Simulation summary

| formula | system | theory | remark | isotropic ¹¹⁵In hyperfine coupling [MHz] | principal ¹¹⁵In hyperfine value (smallest in size) [MHz] | principal ¹¹⁵In hyperfine value (middle in size) [MHz] | principal ¹¹⁵In hyperfine value (largest in size) [MHz] |
|---|---|---|---|---|---|---|---|
| amorphous InGaZnO4 of low density (4.75 g/cm³) | In atom (neighbours O at 2.07, 2.07, 2.10, 2.13 and 2.30 Å; nearest metal Zn at 2.82 Å; 2.6 Å from the defect) at an O vacancy holding one H (charge 0; as H on metal; the missing O was bonded to 2 In, 1 Ga and 1 Zn; nearest metals Zn at 2.0 Å, Ga at 2.2 Å, In at 2.6 Å, In at 2.9 Å and Ga at 3.2 Å) | HSE06 on r2SCAN geometries | not checked against measurements; a learned potential made the glass; this method's Ga and In couplings were 30 to 70% too small in two measured radicals; the isotropic part lacks core polarization; this form is never the stable one in HSE06 | 307 | 300 | 301 | 320 |